Simulation summary

Crystal & Space group & Case & Method & Result \\
\hline
C$_2$N$_2$S$_3$ & Pnma & P = 6 GPa & HSE06+D3 & maximum distance from S to its first-shell neighbors 2.035 Å; dilatation ΔV/V -26.04 % \\
α-germanium monosulfide & - & - & r2SCAN+rVV10 & maximum distance from S to its first-shell neighbors 2.435 Å \\
Ti$_2$ZrMoS$_8$ & P2/m & under uniaxial strain of -2.25% in the [100] direction & rVV10 & maximum distance from S to its first-shell neighbors 2.540 Å; mean transverse normal strain 0.448 % \\
C4S6 & P21/c & -2% biaxial strain in the (010) plane & HSE06+D3 & maximum distance from S to its first-shell neighbors 1.723 Å; ε$_⊥$ (normal to the (010) plane) 2.601 % \\
Cu4PbSiS4Se2 & Cm & -3.6% biaxial strain in the (001) plane & r²SCAN & maximum distance from S to its first-shell neighbors 2.338 Å; ε$_⊥$ (normal to the (001) plane) 3.279 % \\
Ta$_5$S$_8$ & C2/m & P = 4.5 GPa & r2SCAN+D3(BJ) & maximum distance from S to its first-shell neighbors 2.516 Å; dilatation ΔV/V -4.788 % \\
C$_{18}$H$_{12}$CuS$_{12}$ & P$\bar{1}$ & - & r2SCAN+D3(BJ) & maximum distance from S to its first-shell neighbors 1.742 Å \\
ordered Cu$_2$ZnSi$_{0.5}$Ge$_{0.5}$S$_4$ & C2 & under uniaxial strain of +3% in the [010] direction & HSE & maximum distance from S to its first-shell neighbors 2.362 Å \\
ordered GaSe$_{0.5}$S$_{0.5}$ & Cm & under uniaxial strain of -3% in the [100] direction & HSE06+D3 & maximum distance from S to its first-shell neighbors 2.368 Å; mean transverse normal strain 2.380 % \\
Ag4SiGeS6 & P1 & +1% uniaxial strain along [100] & r²SCAN & maximum distance from S to its first-shell neighbors 2.620 Å; mean transverse normal strain -0.335 % \\
ordered WSe$_{1.25}$S$_{0.75}$ & Cm & under uniaxial strain of -1.5% in the [010] direction & r2SCAN+D3(BJ) & maximum distance from S to its first-shell neighbors 2.410 Å; mean transverse normal strain 0.280 % \\
C10H4Cl5NO2S & P-1 & -3% uniaxial strain along [001] & r2SCAN+D3(BJ) & maximum distance from S to its first-shell neighbors 1.775 Å; mean transverse normal strain 1.351 % \\